Computed values

crystal, symmetry, functional, remark, highest zone-center phonon [cm⁻¹]
NiTi(PO4)2, P2_1/m, r²SCAN+U, without LO-TO splitting, 1272
CaIn2Te4, I422, r²SCAN+rVV10, without LO-TO splitting, 199
In3VF6, Pnnm, r²SCAN+U, has imaginary modes; without LO-TO splitting, 522
Rb2TiBr6, Fm-3m, r²SCAN+rVV10, without LO-TO splitting, 255
Sr2B2S5, P1, r²SCAN+rVV10, without LO-TO splitting, 933
RbGeB3O7, Pna2_1, r2SCAN, without LO-TO splitting, 1494
Ba2Ta2O7, Imma, r2SCAN, has imaginary modes; without LO-TO splitting, 847
BaGeV2O8, C2/m, r2SCAN, without LO-TO splitting, 971
Ba3ZrSn2O9, P-3m1, r2SCAN, without LO-TO splitting, 775
Zn2MoO4(SeO3), P2_1, r2SCAN, without LO-TO splitting, 947
holmium tantalate, P2/c, r2SCAN, without LO-TO splitting, 818
cobalt(III) phosphate, Pnma, r²SCAN+U, without LO-TO splitting, 1169